monoclinic Ag3In2GaSe6 in No. 5, neutral In-on-Ag antisite (In_Ag) (site 1 of 4), 24-atom cell | HSE06 | mean radial displacement of the defect's first coordination shell (positive outward): 0.323 Å | largest displacement of a host atom: 0.549 Å
trigonal ordered Cd0.875Zn0.125S0.75Se0.25 in No. 156, neutral vacant S site (Va_S) (site 6 of 6), 48-atom cell | r2SCAN | mean radial displacement of the defect's first coordination shell (positive outward): -0.426 Å | largest displacement of a host atom: 0.708 Å
rhombohedral Ga3Al4P2As5 in No. 160, neutral Al-on-Ga antisite (Al_Ga) (site 1 of 3), 56-atom cell | r2SCAN | mean radial displacement of the defect's first coordination shell (positive outward): -0.001 Å | largest displacement of a host atom: 0.004 Å
monoclinic PtCuTe4 in No. 10, neutral vacant Te site (Va_Te) (next to 1 Cu and 2 Pt), 48-atom cell | r2SCAN | mean radial displacement of the defect's first coordination shell (positive outward): 0.064 Å | largest displacement of a host atom: 0.218 Å
monoclinic Sc2HfTaC4 in No. 10, neutral Sc-on-Hf antisite (Sc_Hf), 32-atom cell | r2SCAN | mean radial displacement of the defect's first coordination shell (positive outward): 0.030 Å | largest displacement of a host atom: 0.038 Å
tetragonal HfNbZn2 in No. 123, neutral vacant Hf site (Va_Hf), 32-atom cell | r2SCAN | mean radial displacement of the defect's first coordination shell (positive outward): -0.072 Å | largest displacement of a host atom: 0.077 Å
orthorhombic Ti5VGa6 in No. 71, neutral Ga-on-Ti antisite (Ga_Ti) (site 2 of 3), 36-atom cell | r2SCAN | mean radial displacement of the defect's first coordination shell (positive outward): -0.007 Å | largest displacement of a host atom: 0.135 Å
La2GaAl7 in P4mm, neutral Al vacancy (site 3 of 5), 30-atom cell | r2SCAN | mean radial displacement of the defect's first coordination shell (positive outward): -0.206 Å | largest displacement of a host atom: 0.240 Å
tetragonal La2AgAu3Sn4 in No. 115, neutral vacant La site (Va_La), 30-atom cell | r2SCAN | mean radial displacement of the defect's first coordination shell (positive outward): 0.006 Å | largest displacement of a host atom: 0.180 Å
hexagonal CaHg2 in No. 191, neutral Hg-on-Ca antisite (Hg_Ca), 36-atom cell | r2SCAN | mean radial displacement of the defect's first coordination shell (positive outward): 0.003 Å | largest displacement of a host atom: 0.104 Å
tetragonal La2Cu3ZnAl4 in No. 115, neutral Al-on-La antisite (Al_La), 30-atom cell | r2SCAN | mean radial displacement of the defect's first coordination shell (positive outward): -0.009 Å | largest displacement of a host atom: 0.263 Å
monoclinic ordered Mg0.25Cd0.625Hg0.125Te in No. 8, neutral vacant Te site (Va_Te) (site 4 of 6), 32-atom cell | r2SCAN | mean radial displacement of the defect's first coordination shell (positive outward): -0.252 Å | largest displacement of a host atom: 1.953 Å
MgZn7S5Se3 in P3m1, neutral S-on-Se antisite (site 3 of 3), 48-atom cell | r2SCAN | mean radial displacement of the defect's first coordination shell (positive outward): -0.088 Å | largest displacement of a host atom: 0.092 Å
rhombohedral Na2SiTeO6 in No. 146, neutral Si-on-Te antisite (Si_Te), 40-atom cell | HSE06 | mean radial displacement of the defect's first coordination shell (positive outward): -0.140 Å | largest displacement of a host atom: 0.242 Å
monoclinic K2SnHfSe4 in No. 10, neutral vacant Sn site (Va_Sn), 32-atom cell | r2SCAN | mean radial displacement of the defect's first coordination shell (positive outward): 0.076 Å | largest displacement of a host atom: 0.224 Å
monoclinic NiCu5Al4 in No. 8, neutral Al-on-Cu antisite (Al_Cu) (next to 6 Al, 4 Cu and 2 Ni), 30-atom cell | r2SCAN | mean radial displacement of the defect's first coordination shell (positive outward): 0.037 Å | largest displacement of a host atom: 0.167 Å